Calculated properties

Within DFT-HSE06, the (0001) surface of germanium(IV) nitride (Ge$_3$N$_4$) in P31c (outermost layer 3 N, subsurface Ge$_3$N, from the bulk band edges) is found to have a valence band maximum below the vacuum level of 7.6 eV.

The (101) surface of praseodymium oxytelluride (Pr$_2$O$_2$Te) in I4/mmm (outermost layer Pr, subsurface O) was studied in DFT-r2SCAN, where its surface energy σ equals 1.0 J/m2.

Within DFT-HSE06, the (100) surface of BaLaAgTe$_2$S in Cmcm (outermost layer BaLaAgTe$_2$S, subsurface BaLaAgTe$_2$S, from the bulk band edges) is found to have an EA of 3.2 eV.

A randomly substituted solid solution of Rh$_{0.5}$Pb$_{0.5}$O$_2$ in P4$_2$/mnm was studied in DFT-r2SCAN, where its average sphere-integrated spin moment magnitude per Rh atom equals 0.48 μ_B and its average sphere-integrated spin moment magnitude per O atom equals 0.10 μ_B.

The (100) surface of strontium magnesium fluoride (SrMgF$_4$) in Cmc2$_1$ (outermost layer SrMgF$_4$, subsurface SrMgF$_4$, from the bulk band edges) was studied in DFT-HSE06, where its EA equals -0.2 eV.

V$_{\mathrm{P}}$ in GaAl$_3$P$_4$ in P$\bar{4}$3m was studied in r2SCAN with HSE06 band edges (remark: further charges may be stable), where its zero-phonon line for hole capture in charge state 0 equals 1.55 eV, its lattice reorganization energy λ (h⁺ capture, initial q = 0) equals 0.57 eV, its ⟨ħω⟩ (h⁺ capture, initial q = 0) equals 25 meV, its lower bound on the HR factor for hole capture at charge 0 equals 22.7, its classical barrier for nonradiative hole capture in charge state 0 equals 0.43 eV and its peak photon energy emitted if hole capture by the 0 charge state is radiative equals 0.98 eV.

Within DFT-r2SCAN, N on O's site next to interstitial F in InGaZnO4 in P2/m (an ordered alloy) (remark: N_O–F_i(0) can rearrange into a lower defect; the host may rearrange around N_O–F_i(0); N_O–F_i can rearrange into a lower defect) is found to have a transition level ε(0/-) measured from the VBM of 1.11 eV.

Within DFT-r2SCAN, V$_{\mathrm{O}}^{0}$ in carlfriesite (CaTe$_3$O$_8$) (site 8f at 0.1 0.24 0.12, O-rich) is found to have a defect formation energy (no ionic relaxation) of 2.95 eV and a change in net magnetic moment of 0.0 μ_B.

Within DFT-r2SCAN, the (11$\bar{2}$1) surface of ErRhSn in P$\bar{6}$2m (outermost layer 2 Rh, subsurface 2 Er and, on the other side, outermost layer Rh, subsurface Sn) is found to have a mean specific surface energy of 1.23 J/m2 and an azimuthally averaged mean surface stress (tensile > 0) of 1.7 N/m.

The (101) surface of Ba$_2$HgS$_3$ in Pnma (outermost layer Hg, subsurface 2 S, from the bulk band edges) was studied in r2SCAN+rVV10, where its valence band maximum below the vacuum level equals 5.5 eV.

Within r2SCAN+rVV10 with HSE06 band edges, Sn on In's site in HgInAsSe in R3m (in the growth that favours it most) (remark: Its formation energy is below zero at every Fermi level, so either the crystal takes up this defect in bulk, or a competing phase that would limit it isn't listed) is found to have a ΔE$_f$(q = +1) with the Fermi energy at the VBM of -0.41 eV and a ΔE$_f$(q = 0) with the Fermi energy at the VBM of -0.21 eV.

Within r2SCAN with HSE06 band edges, O on F's site in cubic BaF2 in Fm-3m is found to have a transition level ε(3+/2+) measured from the VBM of 0.54 eV, a transition level ε(3+/2+) measured down from the CBM of 8.22 eV, a transition level ε(2+/+) measured from the VBM of 0.74 eV, a transition level ε(2+/+) measured down from the CBM of 8.02 eV, a transition level ε(+/0) measured from the VBM of 1.91 eV and a transition level ε(+/0) measured down from the CBM of 6.86 eV.

Hf$_{\mathrm{Lu}}$ in Lu$_4$Hf$_3$O$_{12}$ in P$\bar{1}$ (site 2i at 0.39 0.7 0.87, in the growth that favours it most) was studied in r2SCAN with HSE06 band edges (remark: further charges may be stable), where its ΔE$_f$(q = +1) with the Fermi energy at the VBM equals -4.65 eV and its ΔE$_f$(q = -1) with the Fermi energy at the VBM equals 6.06 eV.

Within r2SCAN+rVV10 with HSE06 band edges, Na$_{\mathrm{Cs}}$ in CsNaTe in P4/nmm is found to have an unpaired-spin count for q = +1 of 1 and an unpaired-spin count for q = 0 of 0.00.

Be on Al's site next to C on N's site in wurtzite AlN in P63mc was studied in DFT-HSE06, where its total spin moment for q = 0 equals 0 μ_B, its total spin moment for q = -1 equals 1 μ_B and its total spin moment for q = -2 equals 0 μ_B.

Within r2SCAN+rVV10 with HSE06 band edges, Pm$_{\mathrm{Mg}}$ in Mg$_2$BrCl$_3$ in R$\bar{3}$m (site 3a at 0 0 0) is found to have a number of unpaired electrons outside 4f shells in charge state +1 of 0.00 and a number of unpaired electrons outside 4f shells in charge state 0 of 1.